Calculated properties

Calculations on a Zn-for-Ni substitution in NiPd (R-3m, rhombohedral) (1 in 16) with SCAN (remark: doubtful) yield a cell spin magnetic moment of 16.36 Bohr magnetons.
With PBE+D3(BJ), we obtain for a Cl-for-S substitution (site 1 of 7) in ordered WS1.75Se0.25 (P3m1, trigonal) (1 in 28) (remark: doubtful) a cell spin magnetic moment of 0.240 Bohr magnetons and a largest atomic spin magnetic moment of 0.037 Bohr magnetons.
Calculations on Ta substituting for Zr in ZrVF6 (I4/mmm) (1 in 4) with DFT (PBEsol) yield a cell spin magnetic moment of 1 Bohr magnetons and a largest atomic spin magnetic moment of 2.058 Bohr magnetons.
With PBE+rVV10L, we obtain for a neutral vacant Si site in HfSiO4 (hafnium silicate) (Cmmm, orthorhombic) (24-atom cell) a cell spin magnetic moment of 3.976 Bohr magnetons and a largest atomic spin magnetic moment of 0.465 Bohr magnetons.
With DFT (PBE), we obtain for a Nb-for-Mo substitution (next to 6 Se) in ordered MoS0.5Se1.5 (P3m1, trigonal) (12.5% Nb) (remark: doubtful) a cell spin magnetic moment of 0.000 Bohr magnetons and a largest atomic spin magnetic moment of 0.000 Bohr magnetons.
With DFT-LDA, we obtain for an Al-for-Ge substitution (site 1 of 2) in GeN4Si2 (Pm, monoclinic) (1 in 4) (remark: doubtful: the moment doesn't fit the electron count, so bands are partly filled on this k-mesh) a cell spin magnetic moment of 0.614 Bohr magnetons and a largest atomic spin magnetic moment of 0.180 Bohr magnetons.
Calculations on Bi substituting for Se (site 1 of 4) in WMoS2Se2 (P3m1) (1 in 12) with vdW-DF-cx (remark: doubtful) yield a cell spin magnetic moment of 0.002 Bohr magnetons and a largest atomic spin magnetic moment of 0.000 Bohr magnetons.
With r2SCAN meta-GGA, we obtain for a neutral vacant Ta site in Ba2AlTaO6 (barium aluminum tantalate) (P4/mmm, tetragonal) (40-atom cell) a cell spin magnetic moment of 5 Bohr magnetons and a largest atomic spin magnetic moment of 0.556 Bohr magnetons.
Calculations on a F-for-O substitution (next to 2 Al) in AlNbO6Pb2 (P4/mmm, tetragonal) (16.7% F) with rSCAN (remark: doubtful: the moment doesn't fit the electron count, so bands are partly filled on this k-mesh) yield a cell spin magnetic moment of 0.624 Bohr magnetons and a largest atomic spin magnetic moment of 0.450 Bohr magnetons.
With r2SCAN meta-GGA, we obtain for a Cl-for-O substitution (site 1 of 2) in CaMo2O8Pb (I-4, tetragonal) (6.25% Cl) a cell spin magnetic moment of 1 Bohr magnetons and a largest atomic spin magnetic moment of 0.400 Bohr magnetons.
Calculations on a Sb-for-Pb substitution in rock salt lead telluride (Fm-3m, cubic) (12.5% Sb) with DFT-LDA (remark: doubtful: the moment doesn't fit the electron count, so bands are partly filled on this k-mesh) yield a cell spin magnetic moment of 0.547 Bohr magnetons and a largest atomic spin magnetic moment of 0.107 Bohr magnetons.
With DFT (PBEsol), we obtain for a Hg-for-Ga substitution (4-fold site) in monoclinic gallium(III) oxide (8.33% Hg) a cell spin magnetic moment of 1 Bohr magnetons and a largest atomic spin magnetic moment of 0.181 Bohr magnetons.
Calculations on a N-for-O substitution (next to 2 Al and 2 Hf) in ordered Al2Hf0.5Ti0.5O5 (Amm2, orthorhombic) (10% N) with r2SCAN meta-GGA yield a cell spin magnetic moment of 0.984 Bohr magnetons.
With DFT (PBEsol), we obtain for a W-for-Mo substitution in MoF3 (molybdenum trifluoride) (R-3c, rhombohedral) (1 in 8) a cell spin magnetic moment of 0.000 Bohr magnetons and a largest atomic spin magnetic moment of 2.302 Bohr magnetons.
Calculations on an Al-for-Si substitution in ordered Ge0.5Si0.5O2 (C2, monoclinic) (1 in 6) with DFT (PBEsol) yield a cell spin magnetic moment of 1 Bohr magnetons and a largest atomic spin magnetic moment of 0.180 Bohr magnetons.
With r2SCAN meta-GGA, we obtain for a Sb-for-S substitution in CCsNS (Pnma, orthorhombic) (12.5% Sb) a cell spin magnetic moment of 1 Bohr magnetons.